Calculated properties

crystal, space group, theory, remark, magnetization M [Bohr magnetons per atom]
TiZnGa2, P4/mmm, r2SCAN+rVV10, -, 0.00
double perovskite Ca2MgIrO6, -, r2SCAN, -, 0.00
CrTiTaO6, P42nm, r2SCAN+U, -, 0.00
CsPd2F5, Imma, r2SCAN, -, 0.00
HfNiAl, P-62m, r2SCAN, -, 0.00
Cr7ReN16, P-6m2, r2SCAN, the magnetic order is undecided, 0.04
ordered PdSe0.5S0.5, P-4m2, r2SCAN, -, 0.00
GaSiSe, R-3m, PBEsol, -, 0.00
TiWNi6, Pmm2, r2SCAN, -, 0.00
Y2GaP, Cmcm, r2SCAN, -, 0.00
alpha-AgGaO2, -, r2SCAN, -, 0.00
MgBeSe2, I-42d, r2SCAN, -, 0.00
CoSn3, I41/acd, r2SCAN, -, 0.00
body-centered cubic Ag3PO4, -, r2SCAN+rVV10, -, 0.00
LiRhSi, P4/nmm, r2SCAN, -, 0.00
Ta2Mn3Ge, P63/mmc, r2SCAN, -, 0.00
BiTe2, C2/m, r2SCAN+rVV10, -, 0.00
Lu2MoTc3, P63/mmc, r2SCAN, -, 0.00
Li4La3Au4, Immm, r2SCAN, -, 0.00
MgCdSi2As4, I-4, r2SCAN+rVV10, -, 0.00
CoTh3Te2, C2/m, r2SCAN, -, 0.00
Zn2InSbO6, R3, HSE06, -, 0.00
Zr2B, R-3m, r2SCAN+rVV10, -, 0.00
VIr2, P4/mmm, r2SCAN, -, 0.00